First-principles data

Compound, System, Method, Remark, Result
the reaction RhCl* → Rh* + Cl* on Al/Rh-terminated RhAl(110), -, harmonic transition-state theory on r²SCAN+rVV10//rev-vdW-DF2, the same calculation in rev-vdW-DF2 missed its lab check on barriers, "lg(k_fwd/s⁻¹) at 200 °C 11.5; lg(k_fwd/s⁻¹) at 300 °C 11.7; lg(k_fwd/s⁻¹) at 400 °C 11.8; log10 of the reverse rate coefficient in s⁻¹ per surface site at 300 °C, for unit coverages of the reacting species 10.9"
dissociation of adsorbed Rh(CH2CHCH2)3 into adsorbed Rh(CH2CHCH2)2(CH2CHCH) and H on Rh(211), -, harmonic transition-state theory on RPBE//rev-vdW-DF2, it probably has a faster way to split, "lg(k_fwd/s⁻¹) at 200 °C 7.2; lg(k_fwd/s⁻¹) at 300 °C 8.1; lg(k_fwd/s⁻¹) at 400 °C 8.9; log10 of the reverse rate coefficient in s⁻¹ per surface site at 300 °C, for unit coverages of the reacting species 4.1; log10 of the reaction probability per gas-surface collision at 300 °C 0.0"
the reaction SiH2CH3* → CH3* + SiH2* on Sc/Si-terminated ScSi(010) (axes c < a < b), -, harmonic transition-state theory on optB88-vdW//rev-vdW-DF2, the same calculation in rev-vdW-DF2 missed its lab check on barriers; the program warned about an electronic state, "lg(k_fwd/s⁻¹) at 200 °C 4.5; lg(k_fwd/s⁻¹) at 300 °C 5.7; lg(k_fwd/s⁻¹) at 400 °C 6.6; log10 of the reverse rate coefficient in s⁻¹ per surface site at 300 °C, for unit coverages of the reacting species 5.7"
fragmentation of adsorbed CH3CH into CH3 and CH adspecies on Al-terminated Al3Ta(110), -, harmonic transition-state theory on optB88-vdW//rev-vdW-DF2, the same calculation in rev-vdW-DF2 missed its lab check on barriers, "lg(k_fwd/s⁻¹) at 200 °C -1.8; lg(k_fwd/s⁻¹) at 300 °C 0.8; lg(k_fwd/s⁻¹) at 400 °C 2.7; log10 of the reverse rate coefficient in s⁻¹ per surface site at 300 °C, for unit coverages of the reacting species 0.6"
Al(CH2CHCH2)(C2H5)* fragmentation step giving Al(C2H5)* + CH2CHCH2* on a CoAl(110) slab with an Al/Co mixed termination, -, harmonic transition-state theory on optB88-vdW//rev-vdW-DF2, the same calculation in rev-vdW-DF2 missed its lab check on barriers, "lg(k_fwd/s⁻¹) at 200 °C 10.9; lg(k_fwd/s⁻¹) at 300 °C 11.2; lg(k_fwd/s⁻¹) at 400 °C 11.5; log10 of the reverse rate coefficient in s⁻¹ per surface site at 300 °C, for unit coverages of the reacting species 8.4"
"MoSi2(10-11) surface reaction SiFI* → SiI* + F* (hexagonal crystal structure, Si-terminated slab)", -, harmonic transition-state theory on RPBE//rev-vdW-DF2, the surface itself rearranges, lg(k_fwd/s⁻¹) at 200 °C 8.0; lg(k_fwd/s⁻¹) at 300 °C 8.8; lg(k_fwd/s⁻¹) at 400 °C 9.3
the reaction C2H5* → CH3CH* + H* on Mo(110), -, harmonic transition-state theory on r²SCAN+rVV10//rev-vdW-DF2, the same calculation in rev-vdW-DF2 missed its lab check on barriers, "lg(k_fwd/s⁻¹) at 200 °C 7.9; lg(k_fwd/s⁻¹) at 300 °C 8.9; lg(k_fwd/s⁻¹) at 400 °C 9.6; log10 of the reverse rate coefficient in s⁻¹ per surface site at 300 °C, for unit coverages of the reacting species 4.5"
Ti(HCl)(NH2)Cl3* fragmentation step giving Ti(NH2)Cl3* + HCl* on a TiN(100) slab with an N/Ti mixed termination, -, harmonic transition-state theory on r²SCAN+rVV10//rev-vdW-DF2, "the same calculation in rev-vdW-DF2 missed its lab check on barriers; freeing the products takes more than this barrier; only an estimate, as no saddle converged; a reactant or product has no intact minimum", lg(k_fwd/s⁻¹) at 200 °C 10.8; lg(k_fwd/s⁻¹) at 300 °C 11.1; lg(k_fwd/s⁻¹) at 400 °C 11.2
the reaction CCCCC* → CCC* + C2* on Al/Sc-terminated Al3Sc(111), -, harmonic transition-state theory on optB88-vdW//rev-vdW-DF2, the same calculation in rev-vdW-DF2 missed its lab check on barriers; the surface itself rearranges, "lg(k_fwd/s⁻¹) at 200 °C 1.3; lg(k_fwd/s⁻¹) at 300 °C 3.4; lg(k_fwd/s⁻¹) at 400 °C 4.8; log10 of the reverse rate coefficient in s⁻¹ per surface site at 300 °C, for unit coverages of the reacting species 0.3"
the reaction SiClF2* → SiF2* + Cl* on Co/Si-terminated CoSi(100), -, harmonic transition-state theory on optB88-vdW//rev-vdW-DF2, the same calculation in rev-vdW-DF2 missed its lab check on barriers, "lg(k_fwd/s⁻¹) at 200 °C 11.4; lg(k_fwd/s⁻¹) at 300 °C 11.7; lg(k_fwd/s⁻¹) at 400 °C 11.9; log10 of the reverse rate coefficient in s⁻¹ per surface site at 300 °C, for unit coverages of the reacting species 12.8"
reaction EtCpH* → (EtCp)* + H* on Al/Ni-terminated NiAl(110), EtCpH: 1-ethylcyclopentadiene, harmonic transition-state theory on rev-vdW-DF2, this method missed its lab check on barriers, "lg(k_fwd/s⁻¹) at 200 °C 9.7; lg(k_fwd/s⁻¹) at 300 °C 10.4; lg(k_fwd/s⁻¹) at 400 °C 10.8; log10 of the reverse rate coefficient in s⁻¹ per surface site at 300 °C, for unit coverages of the reacting species 7.7; log10 of the reaction probability per gas-surface collision at 300 °C -1.0"
W(CO)6(ads) → W(CO)5(ads) + CO(ads) on W(110), -, harmonic transition-state theory on RPBE//rev-vdW-DF2, "the path may rise further; only an estimate, as no saddle converged; the reactant is unbound in this method, so this means little", lg(k_fwd/s⁻¹) at 200 °C 1.2; lg(k_fwd/s⁻¹) at 300 °C 3.0; lg(k_fwd/s⁻¹) at 400 °C 4.3
reaction H2O* + Cl* → HCl* + OH* on Si/Ti-terminated C54-TiSi2(131) (axes a < b < c), -, harmonic transition-state theory on RPBE//rev-vdW-DF2, freeing the products takes more than this barrier; a reactant or product has no intact minimum, "log10(kf/s⁻¹) at 200 °C, per site at unit coverages 0.1; log10(kf/s⁻¹) at 300 °C, per site at unit coverages 2.3; log10(kf/s⁻¹) at 400 °C, per site at unit coverages 3.8"
dissociation of adsorbed CH3CH(CH2)OH into adsorbed CH3C(CH2)OH and H on Co(0001), -, harmonic transition-state theory on rev-vdW-DF2, this method missed its lab check on barriers, "lg(k_fwd/s⁻¹) at 200 °C 11.9; lg(k_fwd/s⁻¹) at 300 °C 12.0; lg(k_fwd/s⁻¹) at 400 °C 12.1; log10 of the reverse rate coefficient in s⁻¹ per surface site at 300 °C, for unit coverages of the reacting species 7.3"
reaction Ni(tmeda)Cl2* → Ni(CH3N(CH2)CH2CH2N(CH3)CH3)Cl2* + H* on Ni/Si-terminated NiSi(111) precovered with 2.6 Si per nm², "1.54 nm² cell, tmeda: tetramethylethylenediamine", harmonic transition-state theory on optB88-vdW//rev-vdW-DF2, "the same calculation in rev-vdW-DF2 missed its lab check on clean surfaces' barriers; an adsorbed state may be short-lived; may be too fast, as any rise to the separated fragments isn't counted", lg(k_fwd/s⁻¹) at 200 °C -6.0; lg(k_fwd/s⁻¹) at 300 °C -2.5; lg(k_fwd/s⁻¹) at 400 °C -0.1
"loss of one I atom from adsorbed SiCl2I to the surface, forming SiCl2* and I*, on Si-terminated WSi2(112) in the tetragonal phase", -, harmonic transition-state theory on r²SCAN+rVV10//rev-vdW-DF2, the same calculation in rev-vdW-DF2 missed its lab check on barriers; the saddle has no imaginary mode on a rigid slab; the surface itself rearranges, "lg(k_fwd/s⁻¹) at 200 °C 11.0; lg(k_fwd/s⁻¹) at 300 °C 11.2; lg(k_fwd/s⁻¹) at 400 °C 11.4; log10 of the reverse rate coefficient in s⁻¹ per surface site at 300 °C, for unit coverages of the reacting species 6.4"